Simulation summary

tetragonal BaGaZn3 (space group I4mm) | PET-OMat-S (machine-learned potential) | shear modulus (Hill average) 18.25 GPa | Young's modulus (Hill average) 47.88 GPa | elastic constant C11 80.02 GPa | elastic constant C12 13.07 GPa | elastic constant C13 34.89 GPa | elastic constant C33 56.03 GPa
tetragonal CaMoSe4 (space group I4_1/a) | GGA-PBEsol (remark: doubtful: differences from other cells or methods may come from unequal k-meshes, smearings or other settings) | shear modulus (Hill average) 7.94 GPa | Young's modulus (Hill average) 22.24 GPa | elastic constant C11 60.12 GPa | elastic constant C12 31.91 GPa | elastic constant C13 29.61 GPa | elastic constant C33 42.00 GPa
CaGeF6 (space group R-3) | GGA-PBEsol | shear modulus (Hill average) 16.42 GPa | Young's modulus (Hill average) 32.23 GPa | elastic constant C11 29.64 GPa | elastic constant C12 -13.23 GPa | elastic constant C13 9.70 GPa
trigonal Br6HgInRb (space group P312) | PET-OMat-S+D3(BJ) (machine-learned potential) | shear modulus (Hill average) 3.50 GPa | Young's modulus (Hill average) 9.69 GPa | elastic constant C11 29.93 GPa | elastic constant C12 18.62 GPa | elastic constant C13 10.96 GPa | elastic constant C33 10.78 GPa
triclinic S3Se5 (space group P1) | rVV10 | shear modulus (Hill average) 7.05 GPa | Young's modulus (Hill average) 18.57 GPa | highest zone-centre vibration of the computed cell 387.0 cm⁻¹ | energy of mixing from S and Se in the C2221 structure 22.38 meV/atom | Poisson's ratio (Hill average) 0.317
monoclinic AgCu2O6ScY2 (space group C2) | MACE-MPA-0+D3(BJ) (machine-learned potential) | shear modulus (Hill average) 33.25 GPa | Young's modulus (Hill average) 90.86 GPa | highest zone-centre vibration of the computed cell 613.6 cm⁻¹ | energy of mixing from Y2ScCu3O6 and Y2ScAg3O6 in the C2/m structure 16.40 meV/atom | Poisson's ratio (Hill average) 0.366 | longitudinal speed of sound in a polycrystal 5.554 km/s
rhombohedral BiCaLaTe (space group R3m) | PET-OMAD-S (machine-learned potential) | shear modulus (Hill average) 14.21 GPa | Young's modulus (Hill average) 37.36 GPa | elastic constant C11 52.61 GPa | elastic constant C12 17.03 GPa | elastic constant C13 30.18 GPa | elastic constant C33 42.07 GPa
rhombohedral AlBiCa2O6 (space group R3) | MACE-MPA-0 (machine-learned potential) | shear modulus (Hill average) 53.28 GPa | Young's modulus (Hill average) 138.5 GPa | elastic constant C11 223.9 GPa | elastic constant C12 108.0 GPa | elastic constant C13 62.39 GPa | elastic constant C33 157.2 GPa
trigonal N2TaTi (space group P321) | PET-OMAD-S (machine-learned potential) | shear modulus (Hill average) 157.3 GPa | Young's modulus (Hill average) 395.0 GPa | elastic constant C11 445.4 GPa | elastic constant C12 199.1 GPa | elastic constant C13 136.7 GPa | elastic constant C33 588.9 GPa
orthorhombic Ni2PbSc2 (space group Immm) | PET-OMat-S (machine-learned potential) | shear modulus (Hill average) 20.89 GPa | Young's modulus (Hill average) 58.36 GPa | Poisson's ratio (Hill average) 0.397 | longitudinal speed of sound in a polycrystal 3.987 km/s | transverse speed of sound in a polycrystal 1.649 km/s | elastic Debye temperature 212.3 K
cubic As3Sc4Se (space group Pm-3m) | PET-OMAD-S (machine-learned potential) | shear modulus (Hill average) 53.66 GPa | Young's modulus (Hill average) 134.2 GPa | elastic constant C11 213.4 GPa | elastic constant C12 27.79 GPa | elastic constant C44 36.57 GPa | Poisson's ratio (Hill average) 0.251
tetragonal Cd2HgMgSe4 (space group I-42m) | PET-OMAD-S (machine-learned potential) | shear modulus (Hill average) 13.99 GPa | Young's modulus (Hill average) 38.32 GPa | elastic constant C11 59.12 GPa | elastic constant C12 43.72 GPa | elastic constant C13 44.01 GPa | elastic constant C33 60.53 GPa
tetragonal AlAuS2 (space group P4_2/m) | MACE-MPA-0 (machine-learned potential) | shear modulus (Hill average) 6.46 GPa | Young's modulus (Hill average) 15.17 GPa | elastic constant C11 13.94 GPa | elastic constant C12 -4.29 GPa | elastic constant C13 4.76 GPa | elastic constant C33 57.80 GPa
Ca3Al4Cd2 (space group P-62m) | MACE-MPA-0 (machine-learned potential) | shear modulus (Hill average) 19.61 GPa | Young's modulus (Hill average) 50.34 GPa | elastic constant C11 56.34 GPa | elastic constant C12 24.35 GPa | elastic constant C13 32.29 GPa | elastic constant C33 59.80 GPa
Ga2AlN2Sb (space group P3m1) | MACE-MPA-0 (machine-learned potential) (remark: doubtful: the cell is unstable against strain in DFT) | shear modulus (Hill average) 23.91 GPa | Young's modulus (Hill average) 62.93 GPa | elastic constant C11 160.6 GPa | elastic constant C12 75.07 GPa | elastic constant C13 10.14 GPa | elastic constant C33 71.11 GPa
trigonal Ga2InN6Sc3 (space group P3m1) | PET-OMAD-S (machine-learned potential) | shear modulus (Hill average) 117.1 GPa | Young's modulus (Hill average) 293.3 GPa | elastic constant C11 376.0 GPa | elastic constant C12 123.0 GPa | elastic constant C13 93.21 GPa | elastic constant C33 402.7 GPa